Simulation summary

At the DFT-PBEsol level, BaCa4Bi2O2 (Pmm2) shows a shear modulus (Hill average) of 23.23 GPa, a Young's modulus (Hill average) of 60.30 GPa, a Poisson's ratio (Hill average) of 0.298, a longitudinal speed of sound in a polycrystal of 3.879 km/s and a transverse speed of sound in a polycrystal of 2.081 km/s.

At the DFT-PBEsol level, AlAsO₄ (C222₁) (on the lattice of GaAsO4) shows a shear modulus (Hill average) of 22.35 GPa, a Young's modulus (Hill average) of 44.13 GPa, a Poisson's ratio (Hill average) of -0.013, a longitudinal speed of sound in a polycrystal of 3.802 km/s and a transverse speed of sound in a polycrystal of 2.705 km/s.

At the MACE-MPA-0 (machine-learned potential) level, Cu₃Co₂Ta₃ (P-62m) shows a shear modulus (Hill average) of 62.23 GPa, a Young's modulus (Hill average) of 165.9 GPa, an elastic constant C11 of 250.3 GPa, an elastic constant C12 of 107.5 GPa, an elastic constant C13 of 140.8 GPa and an elastic constant C33 of 209.4 GPa.

According to SevenNet-0 (machine-learned potential), Ni₂CoTi (P4/mmm) has a shear modulus (Hill average) of 56.25 GPa, a Young's modulus (Hill average) of 153.2 GPa, an elastic constant C11 of 232.1 GPa, an elastic constant C12 of 168.7 GPa, an elastic constant C13 of 154.5 GPa and an elastic constant C33 of 240.2 GPa.

At the DFT-PBEsol level, ZnGeO₃ (R32) shows a shear modulus (Hill average) of 72.13 GPa, a Young's modulus (Hill average) of 193.1 GPa, an elastic constant C11 of 319.6 GPa, an elastic constant C12 of 184.3 GPa and an elastic constant C13 of 114.6 GPa.

At the PET-OMat-S (machine-learned potential) level, MoNb₄Ti (F-43m) shows a shear modulus (Hill average) of 38.71 GPa, a Young's modulus (Hill average) of 107.8 GPa, an elastic constant C11 of 205.3 GPa, an elastic constant C12 of 149.3 GPa, an elastic constant C44 of 48.12 GPa and a Poisson's ratio (Hill average) of 0.393.

At the MACE-MPA-0 (machine-learned potential) level, CuSbTe₃ (Cmc2₁) shows a shear modulus (Hill average) of 10.65 GPa, a Young's modulus (Hill average) of 29.14 GPa, a Poisson's ratio (Hill average) of 0.368, a longitudinal speed of sound in a polycrystal of 2.936 km/s, a transverse speed of sound in a polycrystal of 1.341 km/s and an elastic Debye temperature of 142.0 K.

According to PET-OMat-S+D3(BJ) (machine-learned potential), Ag₂SiSe₃ (Cc) has a shear modulus (Hill average) of 15.90 GPa, a Young's modulus (Hill average) of 42.14 GPa, a Poisson's ratio (Hill average) of 0.325, a longitudinal speed of sound in a polycrystal of 3.236 km/s, a transverse speed of sound in a polycrystal of 1.648 km/s and an elastic Debye temperature of 194.1 K.

At the SevenNet-l3i5+D3(BJ) (machine-learned potential) level, PtHgF6 (R-3) (on the lattice of NiHgF6) shows a shear modulus (Hill average) of 13.92 GPa, a Young's modulus (Hill average) of 38.88 GPa, an elastic constant C11 of 91.86 GPa, an elastic constant C12 of 59.48 GPa, an elastic constant C13 of 53.42 GPa and an elastic constant C33 of 63.55 GPa.

According to MACE-MPA-0 (machine-learned potential), V2CrRh9 (P4/mmm) has a shear modulus (Hill average) of 150.6 GPa, a Young's modulus (Hill average) of 378.4 GPa, an elastic constant C11 of 415.2 GPa, an elastic constant C12 of 184.8 GPa, an elastic constant C13 of 181.4 GPa and an elastic constant C33 of 402.5 GPa.

According to SevenNet-l3i5 (machine-learned potential), Nb₂SiC (P6₃/mmc) has a shear modulus (Hill average) of 87.43 GPa, a Young's modulus (Hill average) of 225.1 GPa, an elastic constant C11 of 261.4 GPa, an elastic constant C12 of 114.2 GPa, an elastic constant C13 of 142.4 GPa and an elastic constant C33 of 268.0 GPa.

At the EAM (force field) level, PtCo (P-3m1) shows a shear modulus (Hill average) of 63.84 GPa, a Young's modulus (Hill average) of 175.3 GPa, an elastic constant C11 of 329.5 GPa, an elastic constant C12 of 210.1 GPa, an elastic constant C13 of 172.5 GPa and an elastic constant C33 of 309.2 GPa. When PtCo (phase not stated) is measured, the Young's modulus is 196.13 GPa (tempered after quenching, partly ordered).

According to MACE-MPA-0 (machine-learned potential), HfZnO₃ (R-3) has a shear modulus (Hill average) of 24.78 GPa, a Young's modulus (Hill average) of 70.52 GPa, an elastic constant C11 of 268.1 GPa, an elastic constant C12 of 148.4 GPa, an elastic constant C13 of 89.88 GPa and an elastic constant C33 of 212.3 GPa.

At the SevenNet-l3i5 (machine-learned potential) level, Al₅AgNi₂Co₂ (P2/m) shows a shear modulus (Hill average) of 38.90 GPa, a Young's modulus (Hill average) of 107.8 GPa, a Poisson's ratio (Hill average) of 0.386, a longitudinal speed of sound in a polycrystal of 5.795 km/s, a transverse speed of sound in a polycrystal of 2.502 km/s and an elastic Debye temperature of 360.0 K.

At the DFT-r2SCAN level, GaAsS4 (I-4) shows a shear modulus (Hill average) of 15.28 GPa, a Young's modulus (Hill average) of 37.55 GPa, an elastic constant C11 of 40.87 GPa, an elastic constant C12 of 2.06 GPa and an elastic constant C13 of 23.83 GPa.

At the MACE-MPA-0 (machine-learned potential) level, CoCuMo (P2₁/m) shows a shear modulus (Hill average) of 61.51 GPa, a Young's modulus (Hill average) of 167.5 GPa, a Poisson's ratio (Hill average) of 0.362, a longitudinal speed of sound in a polycrystal of 5.417 km/s, a transverse speed of sound in a polycrystal of 2.522 km/s and an elastic Debye temperature of 364.3 K.

At the PET-OMat-S (machine-learned potential) level, NbNi₂Ge₂ (I4/mmm) shows a shear modulus (Hill average) of 46.42 GPa, a Young's modulus (Hill average) of 127.6 GPa, an elastic constant C11 of 204.0 GPa, an elastic constant C12 of 160.9 GPa, an elastic constant C13 of 141.4 GPa and an elastic constant C33 of 231.6 GPa.

According to DFT-HSE06, PtCoGeSi (P4mm) (on the lattice of PtTiGeSi) (remark: doubtful: differences from other cells or methods may come from unequal k-meshes, smearings or other settings) has a shear modulus (Hill average) of 30.23 GPa, a Young's modulus (Hill average) of 80.32 GPa, an elastic constant C11 of 111.4 GPa, an elastic constant C12 of 81.03 GPa, an elastic constant C13 of 60.57 GPa and an elastic constant C33 of 89.14 GPa.

According to MACE-MPA-0 (machine-learned potential), GaSrBO₄ (Pnma) has a shear modulus (Hill average) of 51.63 GPa, a Young's modulus (Hill average) of 134.1 GPa, a Poisson's ratio (Hill average) of 0.299, a longitudinal speed of sound in a polycrystal of 6.277 km/s, a transverse speed of sound in a polycrystal of 3.362 km/s and an elastic Debye temperature of 487.5 K.

At the DFT-r2SCAN level, LiK₂Rb₃Sb₂ (R-3m) shows a shear modulus (Hill average) of 6.03 GPa, a Young's modulus (Hill average) of 15.70 GPa, an elastic constant C11 of 28.46 GPa, an elastic constant C12 of 9.71 GPa and an elastic constant C13 of 2.32 GPa.

At the SevenNet-0 (machine-learned potential) level, HfNi5As (P4/mmm) shows a shear modulus (Hill average) of 48.55 GPa, a Young's modulus (Hill average) of 133.7 GPa, an elastic constant C11 of 218.7 GPa, an elastic constant C12 of 161.7 GPa, an elastic constant C13 of 161.5 GPa and an elastic constant C33 of 223.3 GPa.

At the PET-OMat-S (machine-learned potential) level, BiTaMg (P4/nmm) (remark: doubtful: the cell is unstable against strain in DFT) shows a shear modulus (Hill average) of 19.79 GPa, a Young's modulus (Hill average) of 54.38 GPa, an elastic constant C11 of 102.7 GPa, an elastic constant C12 of 95.10 GPa, an elastic constant C13 of 39.85 GPa and an elastic constant C33 of 104.5 GPa.

According to SevenNet-l3i5 (machine-learned potential), Fe₄CuV₅ (P4/mmm) (remark: doubtful: it relaxed to a cell whose proportions differ from the given one's by over 8%) has a shear modulus (Hill average) of 38.08 GPa, a Young's modulus (Hill average) of 106.2 GPa, an elastic constant C11 of 208.7 GPa, an elastic constant C12 of 154.9 GPa, an elastic constant C13 of 149.1 GPa and an elastic constant C33 of 189.5 GPa.

At the PET-OMat-S (machine-learned potential) level, LiAgTlAlS4 (I-4) shows a shear modulus (Hill average) of 18.15 GPa, a Young's modulus (Hill average) of 47.94 GPa, an elastic constant C11 of 59.37 GPa, an elastic constant C12 of 36.50 GPa, an elastic constant C13 of 37.40 GPa and an elastic constant C33 of 59.11 GPa.